Computed values

Crystal  Symmetry  Case  Theory  Remark  Workfunction [eV]
WRu₃Al₂  -  (110)-oriented film, about 8 Å thick ({110} on the underlying cubic axes), with Cu for the outermost Al  HSE06  -  4.8
La₂PtAl₆Si₄(101̄1) surface  R3̄m  7.2 Å film  HSE06  -  3.7
Ni₂Ga₂Al(112̄0) surface  P3̄m1  8.0 Å film  TASK  -  4.6
SrMg2SnSi  I4mm  (100) surface, 9.2 Å film  HSE06  -  3.3
ordered PdIn₀.₅Al₀.₅(110) surface  P4/mmm  4.3 Å film  PBEsol  doubtful  4.7
TiTaWAl  -  (110)-oriented film, about 12 Å thick, with Ag for the outermost Al  SOGGA  -  4.7
NiCuTe  -  (001)-oriented film, about 12 Å thick (on the ordered crystal's own axes), with Ag for the outermost Cu  MS-PBEl  -  4.0
Ca2RuRhO6  C2/m  (110) surface, 11.9 Å film  r2SCAN  doubtful  4.9
AuSn₄(110) surface  I4₁/a  8.8 Å film  PBEsol  -  4.1
HfZrNbS₆  P312  two-dimensional structure, 2 layers  optB86b-vdW  -  5.6
Au₃Cu₇(100) surface  C2/m  6.6 Å film  r2SCAN  doubtful  4.6
ScAgGa(112̄0) surface  P6₃/mmc  4.4 Å film  r2SCAN  -  4.1
Zr₃O₂  -  (101̄1)-oriented film, about 12 Å thick, with Hf for the outermost Zr  OFR2  -  3.1
Ag₂Cu₃(0001) surface  R3̄m  10.7 Å film  PBEsol  -  4.6
ScHfRuCo(110) surface  F4̄3m  8.9 Å film  r2SCAN+rVV10  -  4.3
Rh  -  (0001)-oriented film, about 13 Å thick, with Ru for the outermost Rh  PBEsol  -  5.3
TaW₂Mo  -  (010)-oriented film, about 11 Å thick (on the ordered crystal's own axes), with Ru for the outermost Mo  MS-PBEl  -  4.5
Sr2LaF8  Immm  (001) surface, 18.2 Å film  HSE06  -  7.4
NiSi₂  -  (311)-oriented film, about 15 Å thick, with Sn for the outermost Si  r2SCAN  -  4.4
TaCrAlC  P63mc  (10-10) surface, 5.1 Å film  r2SCAN+SOC  -  4.5
SrIr₂Si₂(100) surface  I4/mmm  16.4 Å film  HSE12  -  4.2
RuAsSe  P21/c  (001) surface, 11.3 Å film  r2SCAN  doubtful  4.9
MgWRh₂(110) surface  P4/mmm  4.0 Å film  PBEsol  -  4.6
BaCu₂P₂(100) surface  P4/nmm  4.2 Å film  r2SCAN+D3(BJ)  -  3.2